Simulation summary

PBEsol gives Al₂B₂N₃As [Pmm2, #25] a conduction-band effective mass of 0.40 m0.
r2SCAN predicts that YBiAl2O6 [I-42m] has a conduction-band effective mass of 0.31 m0.
LDA predicts that Ga₅AlN₆ [Cm, #8] has a conduction-band effective mass of 0.20 m0.
LDA gives La₃LuO₆ [Cm, #8] a conduction-band effective mass of 1.31 m0.
LAK predicts that Y₂Sc₄GaN₇ [R3m, #160] has a conduction-band effective mass of 0.34 m0.
PBE predicts that Rb₂Sr₂Cl₃I₃ [Pmmm, #47] has a conduction-band effective mass of 0.40 m0.
SCAN gives ordered Hf₀.₅Zr₀.₅O₂ [P4̄m2, #115] (+2% [110] uniaxial strain) a conduction-band effective mass of 0.87 m0.
AM05 gives TaVO₅ [P2₁/m, #11] (+2.25% shear deformation between [100] and [010]) (remark: doubtful) a conduction-band effective mass of 3.59 m0.